Calculated properties

r²SCAN+rVV10 run on α-cristobalite SiO2(101) surface with 4.9 single silanol groups per nm², band of the Si-O stretch of OH bonded to Si (mixed with the motion of the slab's own bonds; 5 modes per cell) at the reacting site after the step O-HfCl3* + Me2NNH2 → O-HfCl2(NHNMe2)* + HCl (earlier: HfCl4 binds at O-H and loses Cl as HCl), cell covering 1.6 square nanometres (remark: such values missed their lab check in r2SCAN+rVV10; the product may have lower forms) finished: harmonic wavenumber of the lowest mode in the band = 929 1/cm, harmonic wave number of the uppermost mode in the band = 979 1/cm, harmonic vibrational frequency for an electric field normal to the surface = 957 1/cm, band position (harmonic, electric vector parallel to the surface) = 965 1/cm
r²SCAN+rVV10//rev-vdW-DF2 run on AlI3 adsorbate on the IrAl(110) slab with mixed Al–Ir termination and a pre-existing adlayer of 2.9 PF3 units per nm², 1.02 nm² of surface per periodic cell (remark: the same calculation in rev-vdW-DF2 missed its lab check on clean surfaces; an adsorbed state may be short-lived; it may split as it lands) finished: weakening of adsorption relative to the clean surface (positive if weaker) = 0.40 eV
GGA-PBEsol run on ZrSiO4 [I4_1/amd], potassium interstitial (K_{i}), in the lowest-lying minimum on its diffusion path (remark: not checked against measurements) finished: lowest principal value of the defect elastic dipole, q = +1, Fermi energy at the valence-band maximum (expansion positive) = 7.7 eV, intermediate principal double-force moment of the defect (elastic dipole, positive = expansive), charge +1, Fermi level at the top of the valence band = 22.8 eV, maximum principal elastic dipole, charge +1, EF − E_VBM = 0 (positive for expansion) = 24.0 eV
ωB97M-V/SMD//B3LYP-D4 with no outer waters run on aqueous [TiO(C2H5NO2)2(H2O)3]²⁺, distorted octahedral, singlet, ligand bound by 2 carboxyl O, protonated at amine N ×2; ligand, in any protonation state: glycinate finished: HOMO level = -10.832 eV, lowest unoccupied molecular orbital (LUMO) energy (state may be diffuse) = 0.126 eV, ΔE_solv (continuum model) = -931.5 kJ mol⁻¹, μ about the COM = 23.94 D
GGA-PBEsol run on P transport along the Σ7 symmetric tilt grain boundary of fcc Ir (boundary plane (321), tilt axis [-111]) (remark: the same calculation in r2SCAN missed its lab check) finished: relative stability of substitutional P (energy above the lowest-energy P state there) = 0.00 eV, ΔE(P_Ir–V_Ir) vs. the lowest-energy P configuration there = 1.06 eV, energy of interstitial or interstitialcy P above the most favourable P configuration there = 0.05 eV
r²SCAN run on hexagonal GeO2, vacancy–vacancy complex (V_{O}–V_{O}), charge 0, atom: Ge with 3 O at 1.77 Å and 1 Ge at 2.49 Å, 1.5 Å from the defect (remark: the vacancy's electrons may be shared out unevenly) finished: ground-state Bader charge of Ge = 1.89 e, Bader charge difference Δq of Ge (defective minus pristine crystal) = -0.63 e
HSE06 on r²SCAN geometries run on amorphous phase of In-Ga-Zn-O with 4:1:1 cation stoichiometry, H atom (neighbours Ga at 1.79 Å (which has 4 O), In at 1.84 Å (5 O); nearest O at 2.47 and 2.49 Å) at an O vacancy with one H 4.2 Å away (charge 0; as H on metal; the missing O was bonded to 1 In and 2 Ga; the metals nearest to the vacant site are In at 1.9 Å, Zn at 2.0 Å, In at 2.4 Å, In at 2.5 Å and Ga at 3.4 Å) (remark: a learned potential made the glass; the structure isn't a minimum in HSE06; this form is never the stable one in HSE06) finished: site-projected s spin magnetisation (PAW sphere) = 0.002 electrons
LAK with a full core hole on r²SCAN geometries run on amorphous phase of In-Ga-Zn-O with 2:3:1 cation stoichiometry, O atom (neighbours Ga at 1.82 Å (which has 5 O), Ga at 1.86 Å (5 O), In at 2.07 Å (5 O); 3.01 Å from the defect) at an O vacancy (charge 0; the missing O was bonded to 1 In and 2 Ga; nearest metals Ga at 1.6 Å, Ga at 1.6 Å, In at 2.3 Å, Ga at 3.5 Å and Ga at 3.8 Å), 1 eV broadening, energies calibrated against the measured ZnO peak (remark: not checked against measurements; a learned potential made the glass) finished: O K-edge absorption cross section at the 1st of 4 peaks = 0.72 Mb, O K-edge absorption cross section at the 2nd of 4 peaks = 0.68 Mb, O K-edge XAS peak height (absolute cross section, 3rd of 4 peaks) = 0.78 Mb, cross section at the 4th of 4 maxima in the O K-edge XANES = 0.77 Mb
GGA-PBEsol run on β-Si3N4(0001) surface terminated with 6.0 NH2 and 6.0 NH per nm², band of the N-H stretch of hydrogen-bonded NH bonded to two Si (the lower in wavenumber of 2 such; one mode per cell) at the reacting site after the step N-H* + SiHCl3 → N-SiHCl2* + HCl, cell covering 1.5 square nanometres (remark: the product may have lower forms) finished: mean bond distance of the stretching bonds = 1.051 Å
r²SCAN run on Ca and Si co-doped wurtzite Al0.67Sc0.33N (2.08% and 2.08% of cation sites, respectively), σ = 0, Al30Sc16SiCaN48 SQS (one configuration), homogeneous P reversal, wurtzite → h-BN-like → inverted wurtzite (remark: not checked against measurements) finished: ferroelectric switching barrier = 101.5 meV per formula unit, reaction energy of polarization switching, E_final − E_initial, without dopant rearrangement = 9.8 meV per formula unit, c-axis spontaneous polarization, half the polarization change on switching = 111.1 μC/cm²
PBEsol ΔSCF on r²SCAN+rVV10 geometries run on clean Al(111) surface, Co atom (in C5H5Co; bonded to 5 C, and to 4 Al of the surface) of the adsorbed product of the step Co(C5H5)(CO)* → Co(C5H5)* + CO* (earlier: CoCp(CO)2 dissociates at its bond to CO), θ = 0.91 nm⁻² (remark: not checked against measurements; the product may have lower forms; less sure for a transition metal in a compound) finished: core-level Co 2p3/2 binding-energy shift (relative to Co bonded to 7 C in gaseous CoCp(CO)2, after adding the adsorbate-free surface's work function) = -3.77 eV
DD-r²SCAN run on HfSiO4 [I41/amd], B on Si's site, net spin 1 μB at charge 0 and 0 μB at charge -1 (remark: the carrier changes its orbital on the way; such barriers missed their lab check, and real ones can be far lower) finished: Marcus barrier for valence-band hole capture by the -1 charge state = 0.02 eV